formula	symmetry	case	method	remark	result
CdCl2-type nickel chloride	-	-3% biaxial strain parallel to (0001)	r2SCAN+rVV10	-	wavenumber of the lowest-lying optical phonon at the Brillouin zone centre (negative if imaginary) 181.3 cm^-1
RuCu3	No. 123	[110], [001] shear strain component = +4.5%	GGA-PBEsol	-	nearest-neighbor distance averaged over all atoms 2.484 Å; min. Cu–1NN distance 2.468 Å; longest Cu bond length in the first coordination shell 2.692 Å
IGZO	No. 160	-2% biaxial strain parallel to (0001)	GGA-PBE	-	strain perpendicular to the (0001) plane 1.851 %
In4AlGaN6	Cm	-	PBE+D4	-	CBM effective mass 0.07 m_0
ordered Al0.5In0.5GaO3	No. 164	-	GGA-PBEsol	-	wavenumber of the lowest-lying optical phonon at the Brillouin zone centre (negative if imaginary) 97.10 cm^-1
SnCd2F6	No. 63	-	GGA-PBE	doubtful	directional harmonic mean hole mass ⟨1/mh*⟩⁻¹ 3.944 m_0; largest normal-mode wavenumber at the simulation cell's Brillouin-zone center 353.3 cm^-1
CoCuAl5	No. 8	+1.2% uniaxial deformation along [010]	r²SCAN	-	longest Al bond length in the first coordination shell 3.061 Å; average Poisson strain -0.273 %
InMnO3	No. 194	non-spin-polarized	GGA-PBEsol	-	cell volume per atom 10.9 A^3/atom
metatelluric acid	No. 19	-	r2SCAN+rVV10	doubtful	directional harmonic mean hole mass ⟨1/mh*⟩⁻¹ 5.311 m_0
TiSi2C3	No. 156	-	PW91	-	calculated smallest direct gap 1.180 eV
TiWAl6	P4/mmm	-1.6% biaxial strain in the (001) plane	PW91	-	cell volume per atom 15.1 A^3/atom
ordered Si0.25Ge0.75O2	No. 5	+1% uniaxial deformation along [100]	GGA-PBEsol	-	cell parameter a 7.137 Å; lattice parameter b 7.043 Å; lattice constant c 7.083 Å; D_calc 3.488 g/cm³; nearest-neighbor distance averaged over all atoms 1.700 Å; min. O–1NN distance 1.629 Å